Simulation summary

Compound; Space group; Functional; Remark; Magnetic moment [μB per atom]
ThCu3; Cmcm; r2SCAN meta-GGA; -; 0.00
CdI2-type SiS2; P-3m1; HSE06+D3; -; 0.00
LaY2Mg2; I4/mmm; r2SCAN meta-GGA; -; 0.13
Al2La3Li; No. 164; r2SCAN meta-GGA; -; 0.00
Fe13Ge3; No. 221; OFR2; -; 1.72
BaCuScTe3; No. 63; r2SCAN meta-GGA; -; 0.00
ilmenite-type GeMgO3; No. 148; HSE06 hybrid DFT; -; 0.00
O29V12; No. 12; r2SCAN+U; the magnetic order is undecided; 0.05
HInTi3; No. 221; r2SCAN meta-GGA; -; 0.00
Nb2S10Sb; No. 18; r2SCAN+D4; -; 0.00
ordered In0.2Ga0.8Sb; No. 44; r2SCAN meta-GGA; -; 0.00
Ho2O2Pb; No. 63; HSE06 hybrid DFT; 4f moments left out; 0.00
BO3PSr3; No. 194; r2SCAN+rVV10; -; 0.00
inverse spinel Mg2SnO4; Imma; r2SCAN meta-GGA; -; 0.00
MgNb4O12V; No. 1; r2SCAN+U; -; 0.00
Ca2K2O7Si2; No. 194; r2SCAN meta-GGA; -; 0.00